Calculated properties

Crystal & System & Theory & Remark & E$_{slab}$+ads − E$_{slab}$ − E$_{ads}$,free [eV] \\
\hline
MeOH adsorbed on bare monoclinic HfO2(001) & coverage 0.95 per nm², intact & r2SCAN+rVV10 & the surface is metastable, as it has a lower form; at best metastable, as a reacted form is lower in r2SCAN+rVV10 & -1.81 \\
1-methoxy-2-methyl-2-propanol adsorbed on α-cristobalite SiO2(101) with 4.9 single silanols per nm² & coverage 0.61 per nm², intact & rev-vdW-DF2//r2SCAN+rVV10 & the same calculation in r2SCAN+rVV10 missed its lab check & -1.04 \\
WOCl$_{4}$ on fluorinated alpha-Al$_{2}$O$_{3}$(0001) with 15.3 bridge-bonded F per nm² & coverage 0.73 per nm², intact & rev-vdW-DF2//r2SCAN+rVV10 & not checked against measurements & -0.39 \\
pyridine adsorbed on Si(100)-(2×1), with one Cl on each dimer atom & coverage 0.85 per nm², intact & ωB97M-V//r2SCAN+rVV10 & not checked against measurements & -0.33 \\